Ca2LaGaN [No. 123]; r2SCAN; Ca–N nearest-neighbor distance: 2.43 Å; La–N nearest-neighbor distance: 2.52 Å; La–Ga nearest-neighbor distance: 3.44 Å